Calculated properties

Crystal, Theory, Remark, ΔE_rxn (species adsorbed separately) [eV]
the reaction cyclo[C(CHCH)CHCHCHCH]* + O* → cyclo[C(CHC)CHCHCHCH]* + OH* on Mo(110), r²SCAN+rVV10//rev-vdW-DF2, not checked against measurements, 0.86
*CHCHC → *CCHC + *H over Ru(0001), RPBE//rev-vdW-DF2, not checked against measurements, 0.14